Simulation summary

* fcc Cu/fcc Rh (111) interface, most stable of 3 small samples, stacked bottom to top, 13:12 surface unit cells, max. strain 1.1%, 16° twist between close-packed directions, the two interfacial planes randomly intermixed (~50% of atoms exchanged): RPBE (remark: the same calculation in r2SCAN missed its lab check; the mixing is imposed, and needn't be stable) work of adhesion (between the lower Cu and the upper Rh, including the energy of unmixing) 2.24 J/m²
* contact between the (111) face of face-centered cubic iridium and the (010) face of CuAl in space group C2/m, written bottom/top, 21:2 surface unit cells matched, mismatch strain up to 1.6%, each crystal twisted by 3° from the previous one (close-packed rows): r2SCAN meta-GGA (remark: this method missed its lab check; an idealized interface) work of adhesion (between the lower Ir and the upper CuAl) 4.23 J/m²
* coincidence interface of Rh(111) with N-terminated wurtzite AlN(000-1), 4:3 surface unit cells, twist angle 30°, in-plane strain in AlN of -0.1% and -0.1%: RPBE (remark: the same calculation in r2SCAN missed its lab check; an idealized interface) work of adhesion 2.46 J/m²
* the Ta-terminated rock-salt TaN(111) / CsCl-type RuAl(110) junction, listed from the bottom up, matched at 12:8 surface cells, strained by up to 2.2%, each crystal's close-packed rows turned from the last one's by 8°: RPBE (remark: the same calculation in r2SCAN missed its lab check; an idealized interface) work of adhesion (between the lower TaN and the upper RuAl) 4.44 J/m²
* coincidence interface of Si-terminated NiSi2(111) with Si-terminated 3C-SiC(111), 9:13 surface unit cells, twist angle 13.9°, in-plane strain in SiC of 2.9% and 2.9%: DFT (PBEsol) (remark: the same calculation in r2SCAN missed its lab check; an idealized interface; its electronic or magnetic state is unsure) work of adhesion 2.91 J/m², work of separation (each face keeping its interfacial atoms) 2.91 J/m²
* coincidence interface of Ir(111) with Ta-terminated WC-type TaN(0001), 16:13 surface unit cells, twist angle 13.9°, in-plane strain in TaN of 2.7% and 2.7%: DFT (PBEsol) (remark: the same calculation in r2SCAN missed its lab check; an idealized interface; its electronic or magnetic state is unsure) work of adhesion 6.23 J/m²
* the bcc Mo(110) / Os2Al3-type Os2Al3(110) junction, listed from the bottom up, matched at 13:3 surface cells, strained by up to 1.9%, each crystal's close-packed rows turned from the last one's by 2°: r2SCAN meta-GGA (remark: this method missed its lab check; an idealized interface) work of adhesion (between the lower Mo and the upper Os2Al3) 4.44 J/m²
* hcp Ru(0001) / Rh2Si-terminated MnP-type RhSi(101) junction, listed bottom to top, 12:3 surface-cell match, strain ≤ 2.1%, close-packed rows parallel: RPBE (remark: the same calculation in r2SCAN missed its lab check; an idealized interface) work of adhesion (between the lower Ru and the upper RhSi) 3.04 J/m²
* N-terminated rock-salt TiN(111) / hcp Ru(0001) junction, written bottom/top, 7:9 surface unit cells matched, mismatch strain up to 1.2%, each crystal twisted by 19° from the previous one (close-packed rows): RPBE (remark: the same calculation in r2SCAN missed its lab check; an idealized interface) work of adhesion (between the lower TiN and the upper Ru) 1.82 J/m²
* MnP-type NiSi(010) / 4 atomic planes of hcp Ti(0001) / MnP-type NiSi(010) junction, layers named in order from the bottom, domain matching 1:4:1 in surface cells, strain within 3.4%, close-packed rows offset in azimuth by 13° then 13° relative to the preceding layer: r2SCAN meta-GGA (remark: this method missed its lab check; an idealized interface; a layer is distorted or partly rebuilt) work of adhesion (between the Ti and the upper NiSi) 4.53 J/m²
* hcp Ru(0001) / Zr-terminated CrB-type ZrSi(010) junction, written bottom/top, 15:7 surface unit cells matched, mismatch strain up to 2.1%, each crystal twisted by 5° from the previous one (close-packed rows): r2SCAN meta-GGA (remark: this method missed its lab check; an idealized interface; it has moments that may be an artifact) work of adhesion (between the lower Ru and the upper ZrSi) 3.54 J/m²
* interface between Ti-terminated rocksalt TiN(111) and fcc Rh(111), written bottom/top, 7:9 surface unit cells matched, mismatch strain up to 0.9%, each crystal twisted by 19° from the previous one (close-packed rows): r2SCAN meta-GGA (remark: this method missed its lab check; an idealized interface) work of adhesion (between the lower TiN and the upper Rh) 5.55 J/m²
* C40 TaSi2(0001) / 7 atomic planes of N-terminated rock-salt TiN(111) / C40 TaSi2(0001) junction, layers named in order from the bottom, domain matching 3:7:3 in surface cells, strain within 3%, close-packed rows offset in azimuth by 17° then 17° relative to the preceding layer: DFT (PBEsol) (remark: the same calculation in r2SCAN missed its lab check; an idealized interface) work of adhesion (between the TiN and the upper TaSi2) 3.40 J/m²
* coincidence interface of Al3Sc(111) with Ti-terminated TiN(111), 1:4 surface unit cells, twist angle 0°, in-plane strain in TiN of -3.4% and -3.4%: r2SCAN+rVV10 (remark: the same calculation in r2SCAN missed its lab check; an idealized interface; the partner is strained, as a thick film wouldn't be) work of adhesion 4.38 J/m²
* CsCl-type NiAl(110) / 6 atomic planes of Ta-terminated anti-CdI2-type Ta2N(0001) / CsCl-type NiAl(110) junction, layers named in order from the bottom, domain matching 8:11:8 in surface cells, strain within 3.2%, close-packed rows offset in azimuth by 8° then 8° relative to the preceding layer: RPBE (remark: the same calculation in r2SCAN missed its lab check; an idealized interface) work of adhesion (between the Ta2N and the upper NiAl) 3.35 J/m²
* the hcp Ru(0001) / 4 atomic planes of bcc Mo(110) / hcp Ru(0001) junction, listed from the bottom up, matched at 15:14:15 surface cells, strained by up to 1.8%, each crystal's close-packed rows turned from the last one's by 11° then 11°: RPBE (remark: the same calculation in r2SCAN missed its lab check; an idealized interface) work of adhesion (between the Mo and the upper Ru) 4.24 J/m²